DFT results

| compound | space group | case | theory | remark | result |
|---|---|---|---|---|---|
| TiMnRuSn | F-43m, no. 216 | (110) face, 4.3 Å thick film | PBEsol+SOC | doubtful | electronic density of states near the Fermi level (within about 0.2 eV) 0.922 states/eV per atom; largest local magnetic moment (spin contribution) 2.889 Bohr magnetons; maximum absolute local orbital moment 0.034 Bohr magnetons |
| PdNiCu2 | R-3m | (11-20) surface, 3.9 Å film | AM05 | - | electronic density of states near the Fermi level (within about 0.2 eV) 0.970 states/eV per atom; degree of spin polarisation around EF -45.91 %; largest local magnetic moment (spin contribution) 0.657 Bohr magnetons |